compound  space group  system  functional  result
LaAu3Al7  R-3c  197Au Mössbauer spectrum  DFT (r2SCAN)  quadrupole splitting ΔEQ of Au -0.79 mm/s; Vzz(Au) -6.99 ×10²¹ V/m²; gold electric field gradient (EFG) asymmetry parameter 0.66
tetragonal AuPd3Ba2Ge4  P-4m2, No. 115  197Au nuclear gamma resonance (NGR) spectrum  DFT (r2SCAN)  quadrupole splitting ΔEQ of Au 1.09 mm/s; Vzz(Au) 10.2 ×10²¹ V/m²; gold electric field gradient (EFG) asymmetry parameter 0.00
tetragonal Zn2IrMgSr  P4/mmm, No. 123  193Ir nuclear gamma resonance (NGR) spectrum  DFT (r2SCAN)  quadrupole splitting ΔEQ of Ir 2.54 mm/s; Vzz(Ir) 16.5 ×10²¹ V/m²; iridium electric field gradient (EFG) asymmetry parameter 0.00
rhombohedral Au3Na2CsSb2  R-3m, No. 166  197Au nuclear gamma resonance (NGR) spectrum  r2SCAN+rVV10  quadrupole splitting ΔEQ of Au -3.56 mm/s; Vzz(Au) -33.5 ×10²¹ V/m²; gold electric field gradient (EFG) asymmetry parameter 0.12
Cs3K2AuBi2  R-3m  197Au Mössbauer spectrum  r2SCAN+rVV10  quadrupole splitting ΔEQ of Au -4.88 mm/s; Vzz(Au) -46.0 ×10²¹ V/m²; gold electric field gradient (EFG) asymmetry parameter 0.00
trigonal AuIrCa6  P-31c, No. 163  193Ir nuclear gamma resonance (NGR) spectrum  DFT (r2SCAN)  quadrupole splitting ΔEQ of Ir 0.47 mm/s; Vzz(Ir) 3.03 ×10²¹ V/m²; iridium electric field gradient (EFG) asymmetry parameter 0.00
orthorhombic Al3Ir2NiTiHf2  Amm2, No. 38  193Ir nuclear gamma resonance (NGR) spectrum  DFT (r2SCAN)  quadrupole splitting ΔEQ of Ir 6.25 mm/s; Vzz(Ir) 40.3 ×10²¹ V/m²; iridium electric field gradient (EFG) asymmetry parameter 0.20
monoclinic IrAg2Sr2O6  C2/m, No. 12  193Ir nuclear gamma resonance (NGR) spectrum  DFT (r2SCAN)  quadrupole splitting ΔEQ of Ir -4.57 mm/s; Vzz(Ir) -29.5 ×10²¹ V/m²; iridium electric field gradient (EFG) asymmetry parameter 0.19
IrZn2  I4/mmm  193Ir Mössbauer spectrum  DFT (r2SCAN)  quadrupole splitting ΔEQ of Ir 0.52 mm/s; Vzz(Ir) 3.36 ×10²¹ V/m²; iridium electric field gradient (EFG) asymmetry parameter 0.00
Ba2CaIr  Immm  193Ir Mössbauer spectrum  r2SCAN+rVV10  quadrupole splitting ΔEQ of Ir 1.84 mm/s; Vzz(Ir) 11.7 ×10²¹ V/m²; iridium electric field gradient (EFG) asymmetry parameter 0.30
trigonal AuCa6N3Br2  P-3m1, No. 164  197Au nuclear gamma resonance (NGR) spectrum  DFT (r2SCAN)  quadrupole splitting ΔEQ of Au 1.47 mm/s; Vzz(Au) 13.8 ×10²¹ V/m²; gold electric field gradient (EFG) asymmetry parameter 0.00
monoclinic Sn3IrGe  C2/m, No. 12  193Ir nuclear gamma resonance (NGR) spectrum  DFT (r2SCAN)  quadrupole splitting ΔEQ of Ir -1.14 mm/s; Vzz(Ir) -7.27 ×10²¹ V/m²; iridium electric field gradient (EFG) asymmetry parameter 0.29
monoclinic IrLu2LiO6  P21/c, No. 14  193Ir nuclear gamma resonance (NGR) spectrum  DFT (r2SCAN)  quadrupole splitting ΔEQ of Ir 3.92 mm/s; Vzz(Ir) 25.1 ×10²¹ V/m²; iridium electric field gradient (EFG) asymmetry parameter 0.28
LuIr3B2  P6/mmm  193Ir Mössbauer spectrum  DFT (r2SCAN)  quadrupole splitting ΔEQ of Ir 2.80 mm/s; Vzz(Ir) 17.4 ×10²¹ V/m²; iridium electric field gradient (EFG) asymmetry parameter 0.50
tetragonal Au4BaSb4  P42/n, No. 86  197Au nuclear gamma resonance (NGR) spectrum  r2SCAN+rVV10  quadrupole splitting ΔEQ of Au 3.00 mm/s; Vzz(Au) 25.1 ×10²¹ V/m²; gold electric field gradient (EFG) asymmetry parameter 0.91
hexagonal IrNi3Mg2  P63/mmc, No. 194  193Ir nuclear gamma resonance (NGR) spectrum  DFT (r2SCAN)  quadrupole splitting ΔEQ of Ir -1.58 mm/s; Vzz(Ir) -10.2 ×10²¹ V/m²; iridium electric field gradient (EFG) asymmetry parameter 0.00
CuZnAuO4  Imma  197Au Mössbauer spectrum  DFT (r2SCAN)  quadrupole splitting ΔEQ of Au -1.04 mm/s; Vzz(Au) -9.79 ×10²¹ V/m²; gold electric field gradient (EFG) asymmetry parameter 0.15
orthorhombic BiSn2Au  Cmcm, No. 63  197Au nuclear gamma resonance (NGR) spectrum  r2SCAN+rVV10  quadrupole splitting ΔEQ of Au -1.74 mm/s; Vzz(Au) -14.9 ×10²¹ V/m²; gold electric field gradient (EFG) asymmetry parameter 0.80
monoclinic Ir2SnTe6  C2/m, No. 12  193Ir nuclear gamma resonance (NGR) spectrum  r2SCAN+rVV10  quadrupole splitting ΔEQ of Ir -2.01 mm/s; Vzz(Ir) -11.7 ×10²¹ V/m²; iridium electric field gradient (EFG) asymmetry parameter 0.85
Nb3AuGa  P213  197Au Mössbauer spectrum  DFT (r2SCAN)  quadrupole splitting ΔEQ of Au -1.59 mm/s; Vzz(Au) -14.9 ×10²¹ V/m²; gold electric field gradient (EFG) asymmetry parameter 0.00
cubic Ir2CdSe4  Fd-3m, No. 227  193Ir nuclear gamma resonance (NGR) spectrum  DFT (r2SCAN)  quadrupole splitting ΔEQ of Ir -1.82 mm/s; Vzz(Ir) -11.8 ×10²¹ V/m²; iridium electric field gradient (EFG) asymmetry parameter 0.00
Ni5IrTe12  C2/m  193Ir Mössbauer spectrum  r2SCAN+rVV10  quadrupole splitting ΔEQ of Ir 1.52 mm/s; Vzz(Ir) 9.85 ×10²¹ V/m²; iridium electric field gradient (EFG) asymmetry parameter 0.05
orthorhombic GaAuSrBa  Amm2, No. 38  197Au nuclear gamma resonance (NGR) spectrum  DFT (r2SCAN)  quadrupole splitting ΔEQ of Au -3.35 mm/s; Vzz(Au) -29.5 ×10²¹ V/m²; gold electric field gradient (EFG) asymmetry parameter 0.67
cubic AlAu6Ca12  Im-3, No. 204  197Au nuclear gamma resonance (NGR) spectrum  DFT (r2SCAN)  quadrupole splitting ΔEQ of Au 2.15 mm/s; Vzz(Au) 19.6 ×10²¹ V/m²; gold electric field gradient (EFG) asymmetry parameter 0.46
tetragonal AuTaTi2C  P4/mmm, No. 123  197Au nuclear gamma resonance (NGR) spectrum  DFT (r2SCAN)  quadrupole splitting ΔEQ of Au 0.55 mm/s; Vzz(Au) 5.17 ×10²¹ V/m²; gold electric field gradient (EFG) asymmetry parameter 0.00
Gd5Ir2  C2/c  193Ir Mössbauer spectrum  DFT (r2SCAN)  quadrupole splitting ΔEQ of Ir 2.93 mm/s; Vzz(Ir) 17.6 ×10²¹ V/m²; iridium electric field gradient (EFG) asymmetry parameter 0.71
orthorhombic AuLa2Ge3  Imm2, No. 44  197Au nuclear gamma resonance (NGR) spectrum  DFT (r2SCAN)  quadrupole splitting ΔEQ of Au 2.05 mm/s; Vzz(Au) 19.3 ×10²¹ V/m²; gold electric field gradient (EFG) asymmetry parameter 0.16
orthorhombic Zn8Au2Mn  Immm, No. 71  197Au nuclear gamma resonance (NGR) spectrum  DFT (r2SCAN)  quadrupole splitting ΔEQ of Au 1.41 mm/s; Vzz(Au) 13.3 ×10²¹ V/m²; gold electric field gradient (EFG) asymmetry parameter 0.06
orthorhombic Al4AuIrSr2  Amm2, No. 38  197Au nuclear gamma resonance (NGR) spectrum  DFT (r2SCAN)  quadrupole splitting ΔEQ of Au 1.75 mm/s; Vzz(Au) 15.8 ×10²¹ V/m²; gold electric field gradient (EFG) asymmetry parameter 0.52
rhombohedral AuPt  R-3m, No. 166  197Au nuclear gamma resonance (NGR) spectrum  DFT (r2SCAN)  quadrupole splitting ΔEQ of Au -0.31 mm/s; Vzz(Au) -2.97 ×10²¹ V/m²; gold electric field gradient (EFG) asymmetry parameter 0.00
BiAuSeS  R3m  197Au Mössbauer spectrum  r2SCAN+rVV10  quadrupole splitting ΔEQ of Au -4.71 mm/s; Vzz(Au) -44.4 ×10²¹ V/m²; gold electric field gradient (EFG) asymmetry parameter 0.00
tetragonal AlAuV2  P4/mmm, No. 123  197Au nuclear gamma resonance (NGR) spectrum  DFT (r2SCAN)  quadrupole splitting ΔEQ of Au -3.28 mm/s; Vzz(Au) -30.9 ×10²¹ V/m²; gold electric field gradient (EFG) asymmetry parameter 0.00